Relaxed structures from a DFT study of these cases:
- solid Sm(C2H12B2N)3(thf) (C2H12B2N has SMILES [BH3-][N+]([BH3-])(C)C); molecular crystal
- gaseous Sm(C2H12B2N)3(thf) (C2H12B2N has SMILES [BH3-][N+]([BH3-])(C)C)

They can include metastable forms, forms that only their symmetry keeps from distorting, and reference structures, such as a clean host or a free molecule. Many lattices were held, and may come from another functional.

The crystal (SmB6C10H44N3O), relaxed in rev-vdW-DF2 with the lattice free:
{"group": "Pca2_1", "cell": {"a": 21.493, "b": 10.259, "c": 20.337}, "sites": [["B", "4a", 0.0268, 0.6176, 0.0475], ["B", "4a", 0.0341, 0.3989, 0.1083], ["B", "4a", 0.0469, 0.4589, 0.3686], ["B", "4a", 0.066, 0.1886, 0.9075], ["B", "4a", 0.0987, 0.9698, 0.1807], ["B", "4a", 0.1219, 0.4086, 0.9117], ["B", "4a", 0.1256, 0.5749, 0.443], ["B", "4a", 0.155, 0.9976, 0.2914], ["B", "4a", 0.1645, 0.9092, 0.7502], ["B", "4a", 0.2198, 0.7283, 0.6857], ["B", "4a", 0.2276, 0.1395, 0.572], ["B", "4a", 0.2476, 0.25, 0.6826], ["C", "4a", 0.0092, 0.6038, 0.1698], ["C", "4a", 0.0137, 0.8961, 0.5657], ["C", "4a", 0.0489, 0.8938, 0.2838], ["C", "4a", 0.0535, 0.018, 0.5691], ["C", "4a", 0.0573, 0.1245, 0.2656], ["C", "4a", 0.0696, 0.0397, 0.4966], ["C", "4a", 0.0821, 0.9018, 0.4728], ["C", "4a", 0.1058, 0.714, 0.7076], ["C", "4a", 0.1136, 0.5753, 0.1275], ["C", "4a", 0.1153, 0.2811, 0.8056], ["C", "4a", 0.144, 0.9078, 0.0294], ["C", "4a", 0.1455, 0.3455, 0.4043], ["C", "4a", 0.1527, 0.8414, 0.9632], ["C", "4a", 0.1531, 0.5214, 0.3261], ["C", "4a", 0.1542, 0.313, 0.6145], ["C", "4a", 0.1766, 0.6828, 0.798], ["C", "4a", 0.1817, 0.2003, 0.8924], ["C", "4a", 0.2236, 0.8439, 0.9553], ["C", "4a", 0.2432, 0.3743, 0.0763], ["C", "4a", 0.2454, 0.812, 0.0244], ["H", "4a", 0.0046, 0.8898, 0.2564], ["H", "4a", 0.0119, 0.1229, 0.2404], ["H", "4a", 0.0124, 0.8374, 0.6108], ["H", "4a", 0.0162, 0.7099, 0.1728], ["H", "4a", 0.0174, 0.2426, 0.8884], ["H", "4a", 0.021, 0.6151, 0.5913], ["H", "4a", 0.0214, 0.412, 0.4181], ["H", "4a", 0.0233, 0.557, 0.2163], ["H", "4a", 0.0263, 0.5693, 0.3574], ["H", "4a", 0.0277, 0.4125, 0.5359], ["H", "4a", 0.0284, 0.1006, 0.5909], ["H", "4a", 0.0296, 0.083, 0.4704], ["H", "4a", 0.0317, 0.7353, 0.0495], ["H", "4a", 0.0344, 0.0819, 0.0504], ["H", "4a", 0.0371, 0.3881, 0.3218], ["H", "4a", 0.0385, 0.9156, 0.3354], ["H", "4a", 0.0402, 0.417, 0.6606], ["H", "4a", 0.044, 0.342, 0.1596], ["H", "4a", 0.0495, 0.9553, 0.1528], ["H", "4a", 0.05, 0.1425, 0.3185], ["H", "4a", 0.0616, 0.575, 0.0039], ["H", "4a", 0.0648, 0.0758, 0.8891], ["H", "4a", 0.0677, 0.7334, 0.7424], ["H", "4a", 0.069, 0.3538, 0.0652], ["H", "4a", 0.0696, 0.1947, 0.968], ["H", "4a", 0.0699, 0.885, 0.4213], ["H", "4a", 0.0717, 0.3334, 0.7949], ["H", "4a", 0.0727, 0.7992, 0.2803], ["H", "4a", 0.0745, 0.4664, 0.8926], ["H", "4a", 0.086, 0.2028, 0.2447], ["H", "4a", 0.0959, 0.9996, 0.5982], ["H", "4a", 0.0976, 0.767, 0.6615], ["H", "4a", 0.0979, 0.6743, 0.4254], ["H", "4a", 0.1003, 0.529, 0.4928], ["H", "4a", 0.1025, 0.8759, 0.0564], ["H", "4a", 0.1077, 0.6088, 0.6969], ["H", "4a", 0.1105, 0.1022, 0.4895], ["H", "4a", 0.114, 0.1835, 0.7831], ["H", "4a", 0.1191, 0.3074, 0.4464], ["H", "4a", 0.1201, 0.3933, 0.9718], ["H", "4a", 0.1214, 0.6803, 0.1349], ["H", "4a", 0.1228, 0.9392, 0.7878], ["H", "4a", 0.127, 0.0627, 0.1555], ["H", "4a", 0.1274, 0.2381, 0.6409], ["H", "4a", 0.1278, 0.8934, 0.9238], ["H", "4a", 0.1288, 0.5209, 0.1713], ["H", "4a", 0.1299, 0.8687, 0.1757], ["H", "4a", 0.1308, 0.8719, 0.4803], ["H", "4a", 0.1347, 0.6174, 0.3118], ["H", "4a", 0.1349, 0.3255, 0.5648], ["H", "4a", 0.1354, 0.7402, 0.9651], ["H", "4a", 0.1386, 0.7009, 0.833], ["H", "4a", 0.1406, 0.5426, 0.0847], ["H", "4a", 0.1426, 0.2758, 0.3633], ["H", "4a", 0.1439, 0.0151, 0.0247], ["H", "4a", 0.1474, 0.4522, 0.285], ["H", "4a", 0.1509, 0.0146, 0.3506], ["H", "4a", 0.1511, 0.4062, 0.6412], ["H", "4a", 0.1549, 0.3359, 0.7853], ["H", "4a", 0.1577, 0.9655, 0.6967], ["H", "4a", 0.1674, 0.4729, 0.8966], ["H", "4a", 0.1789, 0.5778, 0.787], ["H", "4a", 0.1797, 0.5988, 0.4556], ["H", "4a", 0.1802, 0.8919, 0.2795], ["H", "4a", 0.1807, 0.1021, 0.8705], ["H", "4a", 0.1859, 0.0884, 0.2677], ["H", "4a", 0.1879, 0.1929, 0.9459], ["H", "4a", 0.1945, 0.3424, 0.073], ["H", "4a", 0.1945, 0.3583, 0.4187], ["H", "4a", 0.1958, 0.0547, 0.6002], ["H", "4a", 0.1981, 0.2132, 0.1766], ["H", "4a", 0.2029, 0.531, 0.3379], ["H", "4a", 0.2091, 0.8535, 0.5369], ["H", "4a", 0.2094, 0.799, 0.6379], ["H", "4a", 0.211, 0.1473, 0.5149], ["H", "4a", 0.2152, 0.9404, 0.7748], ["H", "4a", 0.2157, 0.1637, 0.7094], ["H", "4a", 0.2168, 0.1106, 0.0748], ["H", "4a", 0.2207, 0.2559, 0.8712], ["H", "4a", 0.221, 0.7143, 0.8196], ["H", "4a", 0.2213, 0.6148, 0.669], ["H", "4a", 0.2296, 0.7577, 0.2113], ["H", "4a", 0.2381, 0.3891, 0.5264], ["H", "4a", 0.2399, 0.9416, 0.9405], ["H", "4a", 0.2414, 0.7725, 0.9198], ["H", "4a", 0.2452, 0.3484, 0.7159], ["H", "4a", 0.246, 0.466, 0.1043], ["H", "4a", 0.2464, 0.7061, 0.0339], ["N", "4a", 0.0465, 0.5503, 0.1144], ["N", "4a", 0.0891, 0.9974, 0.2561], ["N", "4a", 0.1188, 0.4734, 0.3848], ["N", "4a", 0.1222, 0.2687, 0.8781], ["N", "4a", 0.1659, 0.7569, 0.7363], ["N", "4a", 0.2203, 0.2716, 0.6108], ["O", "4a", 0.0429, 0.8162, 0.5141], ["O", "4a", 0.1988, 0.8704, 0.0687], ["Sm", "4a", 0.0026, 0.3901, 0.9735], ["Sm", "4a", 0.2279, 0.9781, 0.1745]]}

A free molecule (6 B, 10 C, 44 H, 3 N, 1 O and 1 Sm atoms), relaxed in rev-vdW-DF2:
65
pbc="F F F"
H -0.322 2.71 -1.923
H -1.465 3.149 -0.61
H -3.315 0.279 -1.798
H -1.836 -0.421 -2.539
H -3.37 3.066 -2.136
H -2.116 3.718 -3.227
H -1.556 1.448 -4.032
H -3.341 1.399 -3.966
H -1.81 -3.832 3.165
H -3.275 -2.803 2.947
H -1.698 -2.054 3.36
H -3.597 -3.771 0.732
H -2.119 -4.782 0.954
H -2.265 -3.699 -0.465
H 3.724 -2.586 -2.365
H 2.498 -2.367 -3.668
H 1.998 -2.939 -2.042
H 3.232 -0.06 -3.954
H 4.451 -0.286 -2.643
H 3.252 1.041 -2.539
H 2.86 2.488 3.622
H 2.348 3.829 2.531
H 2.974 2.293 1.846
H 0.164 3.856 3.613
H 0.683 2.508 4.694
H -0.798 2.345 3.699
H -3.6 -1.234 0.854
H 0.181 -3.834 1.486
H 0.719 -0.445 -3.627
H 3.867 -1.037 -0.28
H 0.184 3.709 1.078
H 1.533 0.263 3.855
H -1.893 -0.421 1.512
H -1.985 -1.228 -0.344
H 0.219 -1.87 1.822
H -0.079 -2.571 -0.06
H 0.855 0.703 -1.976
H 0.23 -1.226 -1.854
H 2.462 0.406 -0.261
H 1.957 -1.545 -0.013
H -0.782 1.946 1.232
H 1.031 2.063 0.328
H -0.097 0.185 2.677
H 1.77 0.146 1.878
O -1.521 1.156 -1.198
C -1.347 2.573 -1.535
C -2.335 0.511 -2.243
C -2.392 2.859 -2.6
C -2.429 1.533 -3.367
C -2.185 -2.863 2.801
C -2.505 -3.815 0.6
C 2.69 -2.283 -2.587
C 3.415 0.007 -2.871
C 2.387 2.736 2.66
C 0.217 2.763 3.731
N -1.862 -2.713 1.359
N 2.473 -0.882 -2.145
N 1.012 2.175 2.623
B -2.389 -1.321 0.819
B -0.289 -2.77 1.141
B 0.987 -0.433 -2.44
B 2.725 -0.757 -0.581
B 0.32 2.512 1.242
B 1.061 0.597 2.787
Sm 0.094 -0.126 0.242
